Computed values

1. fluorinated α-Al2O3(0001) (15.3 bridging F nm⁻²), recoil ejection of O from the surface, single trajectory, 20.51 eV given to the O 2.07 Å lower than the top atom of the slab (4 O-Al bonds to the surface), directed 25° off the outward normal along a random unobstructed azimuth, 1.37 nm² lateral cell, 0 K: r2SCAN molecular dynamics rise of the O (at 67.84 fs) 3.56 Å, rise of the O (at 85.84 fs) 4.07 Å, rise of the O (at 103.58 fs) 4.56 Å